When Co2PtFe4 (I4mm) is calculated with r2SCAN, the DOS within ~0.2 eV of EF is 0.557 states/eV per atom, the DOS spin polarization near EF is -54.47 % and the highest spin moment of any atom is 3.189 μ_B.

We ran vdW-DF3-opt1 on Zr2MnSi2 (C2/m) and found that its DOS within ~0.2 eV of EF is 0.801 states/eV per atom.

We ran PBEsol on Hf2Ni3Si4 (P-3m1) and found that its volume is 15.0 Å3/atom.

When GdY2Ag3In3 (Amm2) (under biaxial strain of +0.5% in the (001) plane) is calculated with r2SCAN, the DOS within ~0.2 eV of EF is 0.410 states/eV per atom, the DOS spin polarization near EF is -7.39 % and the highest spin moment of any atom is 6.871 μ_B.